DFT results

Q: What does N12 give for RbAgO₂ (space group Pmmm, #47)?
A: The V/N is 17.5 Å³/atom.